Computed values

At the PBEsol level, Co1 Pt1 Si2 in Pm (at 6 GPa) shows a lattice parameter a of 5.211 Å, a b lattice parameter of 3.360 Å, a unit-cell parameter c of 11.65 Å, a crystallographic density Dx of 10.10 g/cm³, a ⟨dNN⟩ of 2.287 Å and a distance from platinum to the closest atom in its first coordination shell of 2.376 Å.

At the PBE level, La1 Lu1 O3 in R-3c shows an E_form of -3.54 eV/atom.

According to rigid-ion Morse (force field), Ba2 O12 Ti3 Zr2 in R-3 (+3% uniaxial deformation along [11-20]) has a mean atomic volume of 13.4 A^3/atom.

According to PET-OMat-S (machine-learned potential), Au2 Hf1 in I4/mmm has a wavenumber of the lowest-lying optical phonon at the Brillouin zone centre (negative if imaginary) of 96.64 cm⁻¹.

According to HSE06@PBE, alpha-ZrNBr has a calculated smallest valence-to-conduction band gap at the same k-point of 3.105 eV.

At the PBEsol level, F4 Mn1 Ni1 in Cmmm (-1.6% uniaxial deformation along [100]) shows a mean atomic volume of 11.8 A^3/atom.

At the PBE level, a freestanding sheet of Re2 S1 Se3 (constrained to the W2SSe3 lattice) shows a mean density of states in a window of roughly ±0.2 eV centred on EF of 0.391 states/eV per atom.

At the PBE+U level, Ca3 Cr1 O6 Zn1 in R-3c shows a mean atomic volume of 12.0 A^3/atom.

According to r2SCAN, Ge2 Se1 Te1 in P4/mmm (at 1 GPa) has a wavenumber of the lowest-lying optical phonon at the Brillouin zone centre (negative if imaginary) of -122.3 cm⁻¹.

According to PBE, Ga3As2Sb in Cm (-1.6% uniaxial strain along [001]) has a maximum distance from Ga to its first-shell neighbors of 2.645 Å and a mean transverse normal strain of 0.391 %.

According to PET-OMat-S (machine-learned potential), I1 Ir2 La2 in P63/mmc has a bulk elastic modulus of 57 GPa.

At the PBE level, CSi7 in R3m (remark: doubtful: it includes the strain energy of another functional's geometry) shows an E_form of 0.22 eV/atom.

According to PBEsol, Ge1 Mg2 O6 Sn1 in R3 has a CBM effective mass of 0.32 m_e.

According to GW (G₀W₀@LDA), HfOF2 in P4/mmm (at 3 GPa) has a calculated smallest valence-to-conduction band gap at the same k-point of 6.846 eV.

According to SevenNet-0 (machine-learned potential), C8 Si7 Sn1 in Pm (remark: without LO-TO splitting) has a top zone-centre optical mode of 851 cm⁻¹.

According to PBEsol, Si3 Sr5 in I4/mcm (biaxially strained by +0.5% in the (001) plane) has a strain energy Es of 0.218 meV atom⁻¹ and a half-trace of the in-plane stress tensor (compression negative) of 0.332 GPa.